gas-phase dissociative ionization e⁻ + P(NHMe)3 → P(NHMe)2 + NHMe⁺ (rearranged) + 2 e⁻ by PBE0-D3(BJ)//ωB97X-D3(BJ) (remark: not checked against measurements) → thermodynamic threshold energy at 0 K 9.22 eV
aqueous cleavage of the Si-O bond of Si(OSiH3)2(O⁻)-OSiH3 (a cluster model of SiO2 in an alkali) by OH⁻, 3 extra explicit H2O, [etchant] = 1 M, associative pathway by r²SCAN-D4/SMD//B3LYP-D4 (remark: this method missed its lab check; continuum solvation is poor at so high a charge) → ΔG‡(25 °C, largest rise from reactants or any earlier minimum) 70.9 kJ mol⁻¹, lg(k/s⁻¹) per bond from Eyring theory at 25 °C and c(etchant) = 1 mol/L 0.4
Ga-Zn-O in the amorphous phase (Ga:Zn at. ratio 1:2), 48 Zn atoms, non-defective cell, melt-quench realization 6 by HSE06 on r²SCAN geometries (remark: such values missed their lab check; a learned potential made the glass) → absolute zinc-67 quadrupolar coupling C_Q averaged over all zinc atoms 22.5 MHz, mean absolute value of C_Q (e²qQ/h) for ⁶⁷Zn in the 42 ZnO4 polyhedra 21.8 MHz, mean absolute value of C_Q (e²qQ/h) for ⁶⁷Zn in the 4 ZnO5 polyhedra 18.2 MHz
atomic fluorine (one atom) on free-standing single-layer graphene with one V_C defect by rev-vdW-DF2 on r²SCAN+rVV10 geometries (remark: r2SCAN+rVV10 missed the one such barrier measured; partly strain, at r2SCAN+rVV10's lattice constant) → transition-state energy for passing through, relative to an adatom on the pristine sheet 0.02 eV
CH3C(O)CHC(CH2)O adsorbed on Si-terminated IrSi(011) (axes b < a < c) precovered with 15.3 Si per nm², surface cell area 1.57 nm² by rev-vdW-DF2 (remark: this method missed its lab check on clean surfaces; the surface itself rearranges; an adsorbed state may be short-lived; the layer is metastable) → formation energy w.r.t. CH4(g) + H2O(g) + H2(g) 3.50 eV, E_ads − E_ads(clean surface), positive if weaker -0.01 eV
pristine α-Al2O3(0001), surface O atom (bonded to 5 Al; 2.2 Å below the adsorbate-free surface's top heavy atom; one of 2 alike) beside intact adsorbed SnCl4, 0.73 nm⁻² coverage by r²SCAN on r²SCAN+rVV10 geometries (remark: partly dissociated, with a bond stretched by over 18%; at best metastable, as a reacted form is lower) → ground-state q_Bader(O) -1.70 e, final-state partial charge on O from Bader analysis, including the charge of the core hole -0.99 e, initial-state O 1s CLS range over like atoms (max − min) 0.20 eV
HfO2/SiO2 on Si0.75Ge0.25(001) pseudomorphically strained to Si, Si atom (bonded to 2 Si at 2.31 to 2.35 Å and 1 Ge at 2.40 Å; 2.4 Å from the defect's centre; 1.7 Å into the Si0.75Ge0.25 from the Si0.75Ge0.25/SiO2 interface at the channel's upper face) at a Si vacancy with added 3 H (charge -1; 3.2 Å into the Si0.75Ge0.25 from the Si0.75Ge0.25/SiO2 interface at the channel's upper face) in a stack by PBEsol ΔSCF on HSE06 geometries (remark: atoms' shifts narrowly missed their lab check; one small model of the interface; the alloy is an ordered stand-in; the frozen core made Si's shifts 12% too large in test molecules) → Si 2p core-level shift (CLS) from the mean binding energy inside the Si0.75Ge0.25 in the absence of the defect -1.24 eV, initial-state term of the Si 2p XPS chemical shift, measured from the mean peak position within the Si0.75Ge0.25 layer of the defect-free model -1.30 eV, final-state contribution to the Si 2p binding-energy shift relative to the mean line inside defect-free Si0.75Ge0.25 0.06 eV
La-doped antipolar orthorhombic Pbca HfO2 with 6.25% La on the cation sites and 1.56% charge-compensating O vacancies on the O sites, Hf30La2O63 SQS supercell, one configuration, matched to the polar phase's (111) plane at +3% biaxial strain, own lowest-energy orientation by r2SCAN (remark: not checked against measurements) → shortest pseudocubic lattice parameter 5.131 Å, intermediate pseudocubic lattice parameter 5.146 Å, longest pseudocubic lattice parameter 5.318 Å